Relaxed structures from a DFT study of interstitial Zn at the Ga core of the 30° Shockley partial in GaSb (F-43m)

They can include metastable forms and reference structures, such as a clean host or a free molecule. Learned potentials proposed many of the starting structures, and made any amorphous part.

The defect in the dipole's cell (Ga288Sb288Zn, charge +2), relaxed in r2SCAN:
577
Lattice="23.1983 -21.2788 1.0439 21.9976 21.2788 -0.9209 0 0 17.3492" pbc="T T T"
Sb 13.517 10.174 -0.383
Ga 31.074 11.063 -0.303
Sb 18.603 6.636 -0.193
Sb 26.126 6.627 -0.157
Ga 21.111 7.513 -0.158
Ga 28.617 7.515 -0.216
Sb 21.084 10.167 -0.173
Sb 28.589 10.162 -0.221
Ga 16.042 11.046 -0.247
Ga 23.589 11.049 -0.167
Sb 16.071 13.713 -0.22
Ga 26.091 14.59 -0.161
Sb 23.704 3.086 -0.071
Ga 18.669 3.983 -0.121
Ga 26.191 3.975 -0.097
Sb 23.592 13.704 -0.131
Ga 18.593 14.591 -0.141
Sb 26.12 17.244 -0.083
Sb 18.658 17.252 -0.05
Ga 21.182 18.154 -0.024
Sb 21.346 -0.448 0.081
Ga 16.459 0.449 0.064
Ga 23.836 0.435 0.064
Ga 21.498 -3.099 0.2
Sb 14.017 -0.483 0.154
Ga 14.037 -3.145 0.308
Ga 29.051 -3.103 0.277
Sb 31.697 -7.508 0.438
Sb 34.247 -3.884 0.443
Ga 11.609 -6.825 0.504
Ga 34.217 -6.579 0.539
Sb 11.627 -4.213 0.512
Sb 9.079 -7.583 0.647
Ga 6.607 -3.129 0.776
Ga 36.817 -3.105 0.907
Sb 6.649 -0.453 0.935
Ga 4.215 0.481 1.047
Sb 44.589 -0.457 1.191
Ga 34.876 0.709 1.154
Ga 42.114 0.452 1.258
Sb 4.569 3.121 1.307
Sb 37.18 -0.48 1.394
Ga 7.125 3.985 1.378
Sb 7.181 6.646 1.482
Ga 37.36 4.099 1.587
Sb 37.373 6.726 1.648
Ga 9.718 7.492 1.697
Sb 12.36 3.042 1.835
Sb 34.889 3.25 1.807
Ga 32.355 7.574 1.824
Sb 32.343 10.21 1.844
Ga 12.255 11.083 1.759
Sb 14.811 6.632 1.867
Sb 29.883 6.642 1.942
Sb 17.311 10.173 1.936
Sb 10.365 -0.675 2.006
Ga 14.866 3.973 1.953
Ga 29.935 3.99 1.978
Sb 22.37 6.627 2.019
Ga 17.327 7.514 1.959
Ga 24.868 7.51 2.009
Sb 24.839 10.161 1.997
Ga 19.825 11.05 1.992
Ga 27.335 11.042 1.955
Sb 19.842 13.708 2.029
Sb 27.33 13.691 1.988
Ga 22.351 14.595 2.049
Sb 32.691 -0.408 2.142
Sb 19.939 3.092 2.071
Sb 27.459 3.089 2.073
Ga 22.437 3.974 2.083
Sb 22.404 17.252 2.136
Ga 24.91 18.151 2.114
Sb 25.13 -0.455 2.234
Ga 20.095 0.444 2.246
Ga 27.617 0.439 2.201
Ga 22.778 -17.261 2.35
Sb 17.609 -0.45 2.292
Ga 12.734 0.435 2.267
Sb 20.271 -18.162 2.381
Sb 22.839 -14.606 2.431
Ga 25.352 -13.722 2.444
Ga 22.835 -6.638 2.445
Sb 22.771 -3.985 2.377
Ga 17.755 -3.102 2.399
Ga 25.273 -3.106 2.383
Ga 17.871 -13.687 2.489
Sb 25.374 -11.063 2.476
Sb 17.862 -11.043 2.521
Ga 20.362 -10.167 2.475
Ga 27.89 -10.186 2.524
Sb 20.333 -7.517 2.46
Sb 27.885 -7.523 2.498
Ga 15.316 -6.658 2.539
Sb 15.274 -4.006 2.486
Sb 30.367 -3.971 2.479
Ga 32.88 -3.049 2.531
Ga 30.402 -6.639 2.578
Ga 10.336 -3.262 2.618
Sb 32.941 -11.106 2.691
Ga 12.851 -10.212 2.664
Sb 12.836 -7.573 2.697
Sb 35.476 -7.513 2.747
Ga 7.823 -6.71 2.829
Sb 7.84 -4.069 2.889
Ga 38.012 -6.681 2.989
Ga 8.108 0.451 2.996
Sb 38.071 -4.017 3.078
Ga 40.613 -3.13 3.173
Sb 3.053 -0.46 3.22
Ga 0.585 0.458 3.286
Sb 40.875 -0.468 3.425
Ga 38.437 0.492 3.524
Sb 8.433 3.065 3.533
Sb 38.551 3.15 3.728
Ga 36.122 7.566 3.841
Ga 11 3.878 3.928
Sb 10.995 6.569 3.898
Ga 33.603 4.103 3.964
Sb 33.616 6.732 3.978
Ga 13.514 7.492 4.009
Sb 13.517 10.172 3.956
Ga 31.085 11.07 4.026
Sb 18.596 6.63 4.145
Ga 28.622 7.523 4.113
Sb 28.595 10.172 4.112
Ga 16.04 11.047 4.095
Sb 16.065 13.714 4.127
Sb 16.15 3.089 4.165
Sb 31.175 3.127 4.166
Ga 18.663 3.974 4.219
Ga 26.194 3.98 4.23
Sb 26.132 6.631 4.175
Ga 21.106 7.51 4.18
Sb 21.085 10.166 4.163
Ga 23.59 11.051 4.17
Sb 23.603 13.708 4.205
Ga 18.587 14.59 4.201
Ga 26.106 14.596 4.175
Ga 31.371 0.483 4.275
Sb 23.708 3.088 4.26
Sb 18.645 17.25 4.295
Sb 26.156 17.254 4.252
Ga 21.166 18.149 4.319
Sb 21.385 -0.452 4.403
Sb 28.893 -0.452 4.386
Ga 16.293 0.445 4.431
Ga 23.864 0.439 4.381
Sb 24.005 -18.159 4.511
Ga 26.528 -17.261 4.528
Ga 21.508 -3.103 4.534
Sb 13.793 -0.477 4.547
Ga 19.054 -17.249 4.572
Sb 19.094 -14.596 4.644
Sb 26.598 -14.605 4.617
Ga 21.597 -13.712 4.609
Sb 21.607 -11.057 4.641
Ga 24.115 -10.177 4.641
Sb 24.096 -7.521 4.623
Ga 19.078 -6.643 4.63
Sb 19.018 -3.992 4.566
Sb 26.553 -3.988 4.573
Ga 14.011 -3.125 4.648
Ga 29.064 -3.104 4.612
Ga 29.122 -13.73 4.684
Sb 29.156 -11.066 4.708
Ga 16.609 -10.178 4.702
Sb 16.584 -7.531 4.693
Ga 26.608 -6.647 4.651
Sb 14.12 -11.082 4.796
Ga 31.681 -10.192 4.831
Sb 31.691 -7.513 4.776
Sb 34.227 -3.906 4.776
Ga 11.547 -6.647 4.85
Ga 34.212 -6.597 4.88
Sb 11.524 -3.979 4.864
Sb 9.07 -7.565 4.982
Ga 6.669 -3.144 5.107
Ga 36.781 -3.131 5.237
Sb 6.913 -0.478 5.214
Ga 4.413 0.452 5.342
Sb 37.109 -0.471 5.626
Sb 44.524 -0.462 5.555
Ga 42.059 0.458 5.632
Sb 4.597 3.109 5.635
Ga 7.14 3.977 5.697
Sb 7.192 6.641 5.808
Ga 37.382 4.098 5.933
Sb 37.369 6.727 5.997
Ga 9.724 7.491 6.027
Ga 34.851 0.719 6.066
Sb 34.872 3.305 6.141
Ga 12.255 11.082 6.097
Sb 12.322 3.023 6.192
Sb 14.799 6.615 6.209
Ga 32.351 7.577 6.163
Sb 32.341 10.212 6.177
Ga 14.847 3.948 6.298
Ga 29.907 4.009 6.327
Sb 29.875 6.656 6.28
Ga 17.319 7.502 6.298
Ga 24.87 7.508 6.343
Sb 17.308 10.164 6.273
Sb 24.839 10.158 6.333
Ga 19.824 11.044 6.328
Ga 27.335 11.036 6.292
Sb 27.326 13.684 6.331
Sb 19.945 3.091 6.405
Sb 27.441 3.091 6.408
Ga 22.442 3.974 6.416
Sb 22.373 6.626 6.353
Sb 19.845 13.704 6.363
Ga 22.355 14.593 6.381
Ga 24.92 18.157 6.439
Sb 32.588 -0.46 6.523
Ga 20.118 0.443 6.543
Ga 27.589 0.44 6.524
Sb 22.412 17.251 6.464
Sb 17.641 -0.455 6.564
Sb 25.108 -0.457 6.567
Sb 20.261 -18.159 6.726
Ga 22.771 -17.258 6.692
Sb 22.768 -3.987 6.717
Ga 17.756 -3.107 6.723
Ga 25.268 -3.108 6.719
Sb 22.833 -14.604 6.771
Ga 17.87 -13.69 6.83
Ga 25.345 -13.716 6.784
Sb 25.37 -11.06 6.814
Ga 20.36 -10.169 6.816
Sb 20.33 -7.518 6.803
Sb 27.88 -7.526 6.837
Ga 22.832 -6.64 6.785
Sb 15.276 -4.011 6.804
Sb 30.359 -3.982 6.824
Ga 12.571 0.419 6.767
Sb 17.86 -11.045 6.864
Ga 27.888 -10.187 6.865
Ga 15.322 -6.662 6.863
Ga 30.399 -6.649 6.92
Ga 32.887 -3.11 6.895
Sb 32.942 -11.107 7.027
Ga 12.85 -10.217 6.962
Sb 12.839 -7.58 6.96
Sb 35.472 -7.515 7.089
Ga 10.308 -3.259 7.143
Ga 7.818 -6.723 7.177
Ga 38 -6.663 7.33
Sb 7.819 -4.085 7.264
Sb 38.045 -3.992 7.429
Ga 40.591 -3.123 7.511
Sb 3.102 -0.452 7.486
Ga 7.942 0.478 7.499
Ga 0.626 0.458 7.571
Sb 10.293 -0.668 7.755
Sb 40.757 -0.455 7.769
Ga 38.279 0.497 7.902
Sb 8.396 3.088 7.889
Sb 38.527 3.148 8.088
Sb 10.986 6.577 8.24
Ga 36.11 7.588 8.188
Ga 10.979 3.891 8.277
Ga 33.578 4.102 8.339
Sb 33.608 6.733 8.318
Ga 13.51 7.494 8.348
Sb 13.517 10.172 8.292
Ga 16.04 11.05 8.428
Ga 31.076 11.059 8.362
Sb 16.17 3.085 8.501
Sb 31.147 3.134 8.499
Sb 18.604 6.634 8.481
Sb 26.125 6.627 8.514
Ga 21.112 7.511 8.515
Ga 28.614 7.518 8.458
Sb 21.086 10.165 8.5
Sb 28.589 10.164 8.452
Ga 23.59 11.047 8.506
Sb 16.068 13.718 8.456
Sb 23.594 13.702 8.542
Ga 18.592 14.593 8.531
Ga 26.093 14.587 8.512
Ga 31.274 0.492 8.627
Sb 23.7 3.085 8.6
Ga 18.671 3.982 8.553
Ga 26.186 3.976 8.574
Sb 26.123 17.242 8.59
Sb 18.655 17.253 8.618
Ga 21.179 18.155 8.647
Sb 21.344 -0.45 8.746
Sb 28.828 -0.462 8.713
Ga 16.461 0.448 8.738
Ga 23.834 0.434 8.72
Sb 24.015 -18.161 8.841
Sb 14.019 -0.484 8.829
Ga 19.04 -17.256 8.915
Ga 26.537 -17.264 8.854
Sb 26.602 -14.608 8.945
Ga 21.59 -13.718 8.949
Sb 19.004 -3.986 8.905
Sb 26.541 -3.996 8.91
Ga 21.497 -3.101 8.871
Sb 19.085 -14.602 8.987
Ga 29.129 -13.742 9.015
Sb 21.604 -11.063 8.98
Sb 29.156 -11.075 9.044
Ga 16.598 -10.174 9.041
Ga 24.111 -10.183 8.981
Sb 16.569 -7.526 9.033
Sb 24.092 -7.527 8.961
Ga 26.602 -6.653 8.989
Ga 19.065 -6.638 8.969
Ga 14.037 -3.145 8.982
Ga 29.047 -3.112 8.952
Sb 14.097 -11.048 9.136
Sb 31.687 -7.519 9.118
Sb 34.229 -3.912 9.14
Ga 31.68 -10.198 9.169
Ga 11.61 -6.827 9.178
Ga 34.209 -6.603 9.224
Sb 11.628 -4.214 9.187
Sb 9.081 -7.587 9.316
Ga 6.61 -3.129 9.448
Ga 36.773 -3.072 9.599
Sb 6.655 -0.453 9.607
Ga 4.223 0.482 9.717
Sb 44.566 -0.455 9.854
Ga 42.082 0.453 9.923
Sb 4.572 3.121 9.981
Sb 36.974 -0.417 10.056
Ga 7.127 3.985 10.053
Sb 7.182 6.645 10.157
Ga 37.331 4.08 10.29
Sb 37.36 6.712 10.334
Ga 9.718 7.49 10.372
Ga 12.257 11.078 10.435
Sb 12.361 3.042 10.51
Sb 34.83 3.278 10.487
Sb 14.812 6.631 10.542
Ga 32.344 7.587 10.501
Sb 32.338 10.22 10.516
Ga 14.867 3.972 10.628
Sb 29.874 6.654 10.621
Ga 17.329 7.512 10.633
Sb 17.312 10.171 10.607
Ga 27.336 11.041 10.631
Sb 10.368 -0.675 10.682
Sb 19.941 3.09 10.746
Ga 29.912 4.006 10.687
Sb 22.371 6.625 10.693
Ga 24.869 7.508 10.684
Sb 24.84 10.16 10.672
Ga 19.827 11.049 10.664
Sb 19.844 13.707 10.699
Sb 27.331 13.691 10.663
Ga 22.353 14.594 10.72
Sb 32.484 -0.463 10.794
Sb 27.442 3.091 10.75
Ga 22.439 3.973 10.759
Sb 22.406 17.251 10.804
Ga 24.912 18.151 10.785
Sb 25.098 -0.46 10.9
Ga 12.737 0.435 10.941
Ga 20.1 0.443 10.918
Ga 27.571 0.44 10.868
Ga 22.775 -17.264 11.024
Sb 17.613 -0.45 10.966
Sb 20.266 -18.165 11.058
Sb 22.835 -14.61 11.106
Ga 25.348 -13.727 11.119
Sb 20.328 -7.522 11.134
Ga 22.829 -6.643 11.12
Sb 22.764 -3.99 11.051
Ga 17.756 -3.102 11.074
Ga 25.263 -3.111 11.058
Ga 34.788 0.719 11.054
Ga 17.859 -13.696 11.17
Sb 17.856 -11.05 11.197
Sb 25.368 -11.069 11.152
Ga 20.356 -10.172 11.15
Ga 27.884 -10.195 11.2
Sb 27.872 -7.535 11.175
Ga 15.316 -6.657 11.214
Sb 15.274 -4.005 11.16
Sb 30.335 -3.994 11.163
Ga 32.844 -3.088 11.221
Ga 12.849 -10.211 11.342
Ga 30.387 -6.658 11.259
Ga 10.337 -3.263 11.292
Sb 32.941 -11.108 11.367
Sb 12.836 -7.572 11.372
Sb 35.479 -7.52 11.425
Ga 7.824 -6.711 11.499
Sb 7.841 -4.07 11.562
Ga 38.008 -6.663 11.66
Ga 8.11 0.45 11.671
Sb 38.063 -3.995 11.75
Ga 40.614 -3.131 11.842
Sb 3.057 -0.461 11.884
Ga 0.59 0.458 11.941
Sb 40.856 -0.471 12.085
Ga 38.389 0.422 12.202
Sb 8.434 3.064 12.208
Sb 38.538 3.104 12.406
Ga 36.115 7.567 12.526
Ga 11 3.878 12.602
Sb 10.996 6.568 12.573
Sb 13.519 10.17 12.632
Ga 33.591 4.164 12.658
Sb 33.594 6.777 12.668
Ga 13.516 7.491 12.685
Ga 31.081 11.079 12.7
Sb 16.152 3.089 12.84
Sb 31.177 3.116 12.84
Sb 18.598 6.629 12.819
Ga 28.619 7.525 12.799
Sb 21.085 10.166 12.837
Sb 28.594 10.174 12.791
Ga 16.041 11.047 12.764
Ga 23.591 11.05 12.844
Sb 16.068 13.714 12.79
Ga 26.106 14.597 12.849
Ga 31.234 0.453 12.932
Sb 23.707 3.088 12.94
Ga 18.665 3.973 12.894
Ga 26.192 3.98 12.917
Sb 26.13 6.631 12.853
Ga 21.108 7.51 12.855
Sb 23.602 13.708 12.879
Ga 18.591 14.586 12.871
Sb 26.155 17.255 12.925
Sb 18.653 17.243 12.959
Ga 21.17 18.148 12.987
Sb 21.382 -0.452 13.08
Sb 28.787 -0.463 13.072
Ga 16.298 0.445 13.106
Ga 23.859 0.438 13.062
Sb 24.006 -18.16 13.183
Ga 19.033 -17.26 13.244
Ga 26.528 -17.261 13.201
Sb 19.017 -3.992 13.241
Ga 21.506 -3.104 13.21
Sb 13.796 -0.476 13.222
Sb 19.086 -14.606 13.32
Sb 26.599 -14.606 13.29
Ga 21.59 -13.72 13.284
Sb 21.601 -11.064 13.316
Ga 24.108 -10.184 13.316
Sb 24.087 -7.529 13.298
Ga 26.597 -6.656 13.328
Ga 19.077 -6.643 13.305
Sb 26.534 -4 13.25
Ga 14.012 -3.123 13.323
Ga 29.038 -3.11 13.294
Ga 29.123 -13.73 13.359
Sb 29.156 -11.067 13.382
Ga 16.608 -10.177 13.378
Sb 16.583 -7.53 13.368
Sb 14.12 -11.081 13.474
Ga 31.681 -10.192 13.507
Sb 31.692 -7.513 13.453
Ga 11.547 -6.644 13.525
Sb 11.524 -3.977 13.539
Sb 34.237 -3.902 13.451
Ga 34.214 -6.593 13.551
Ga 34.846 0.729 13.553
Sb 9.068 -7.559 13.655
Ga 6.668 -3.146 13.781
Ga 36.796 -3.092 13.921
Sb 6.91 -0.479 13.887
Ga 4.41 0.452 14.013
Sb 44.543 -0.463 14.208
Ga 42.086 0.459 14.27
Sb 4.596 3.109 14.308
Sb 37.112 -0.453 14.402
Ga 7.14 3.977 14.371
Sb 7.192 6.642 14.482
Ga 37.368 4.067 14.602
Sb 37.365 6.703 14.672
Ga 9.725 7.492 14.702
Sb 34.87 3.245 14.786
Ga 32.332 7.609 14.846
Ga 12.257 11.086 14.77
Sb 12.322 3.023 14.867
Sb 14.799 6.614 14.885
Sb 17.308 10.165 14.945
Sb 32.334 10.236 14.856
Ga 14.847 3.948 14.973
Ga 29.929 3.991 15.014
Sb 22.373 6.627 15.03
Sb 29.874 6.645 14.959
Ga 17.319 7.503 14.972
Ga 24.87 7.508 15.021
Sb 24.838 10.159 15.01
Ga 19.825 11.045 15.003
Ga 27.334 11.039 14.97
Sb 19.845 13.704 15.038
Sb 27.324 13.687 15.007
Sb 32.61 -0.435 15.072
Sb 19.945 3.092 15.083
Sb 27.45 3.093 15.091
Ga 22.442 3.975 15.096
Ga 22.355 14.595 15.055
Sb 22.41 17.252 15.138
Ga 24.918 18.158 15.113
Sb 17.643 -0.454 15.241
Ga 20.121 0.444 15.224
Ga 27.561 0.442 15.232
Sb 25.09 -0.459 15.258
Sb 20.261 -18.159 15.393
Ga 22.769 -17.258 15.362
Sb 22.835 -14.604 15.444
Sb 22.764 -3.99 15.394
Ga 17.758 -3.105 15.399
Ga 25.262 -3.11 15.4
Ga 12.57 0.419 15.441
Ga 17.861 -13.698 15.504
Ga 25.346 -13.716 15.457
Sb 17.857 -11.051 15.538
Sb 25.371 -11.06 15.488
Ga 20.357 -10.173 15.491
Ga 27.889 -10.185 15.539
Sb 20.327 -7.521 15.478
Sb 27.882 -7.524 15.511
Ga 15.322 -6.659 15.538
Ga 22.828 -6.643 15.462
Sb 15.277 -4.008 15.48
Sb 30.359 -3.971 15.495
Ga 32.881 -3.071 15.543
Ga 12.849 -10.212 15.638
Sb 12.839 -7.575 15.635
Ga 30.4 -6.639 15.592
Sb 32.944 -11.106 15.701
Sb 35.477 -7.51 15.76
Ga 10.306 -3.258 15.818
Ga 7.817 -6.722 15.854
Sb 7.817 -4.084 15.94
Ga 38.011 -6.672 15.996
Sb 38.072 -4.007 16.085
Zn 34.803 0.77 16.109
Ga 40.616 -3.13 16.18
Sb 3.1 -0.451 16.159
Ga 0.625 0.459 16.242
Ga 7.937 0.477 16.174
Sb 10.29 -0.667 16.429
Sb 40.862 -0.469 16.422
Ga 38.412 0.454 16.601
Sb 8.395 3.087 16.564
Sb 38.539 3.124 16.751
Sb 10.985 6.577 16.914
Ga 36.113 7.594 16.854
Ga 10.978 3.891 16.951
Ga 33.624 4.123 17.03
Sb 33.609 6.75 16.975
Ga 13.509 7.495 17.022
Sb 16.169 3.085 17.176
Sb 31.2 3.096 17.167
Ga 31.345 0.431 17.307
Sb 28.86 -0.456 17.387
Sb 24.013 -18.159 17.513
Ga 26.536 -17.263 17.527
Ga 19.039 -17.258 17.586
Sb 26.604 -14.606 17.619
Ga 21.594 -13.717 17.622
Sb 24.095 -7.526 17.635
Ga 19.067 -6.636 17.644
Sb 19.006 -3.984 17.581
Sb 26.547 -3.995 17.585
Sb 19.091 -14.604 17.656
Ga 29.131 -13.738 17.689
Sb 21.607 -11.062 17.654
Sb 29.16 -11.07 17.717
Ga 16.601 -10.171 17.714
Ga 24.113 -10.181 17.655
Sb 16.571 -7.523 17.708
Ga 26.605 -6.65 17.664
Sb 14.102 -11.043 17.807
Ga 31.684 -10.19 17.842
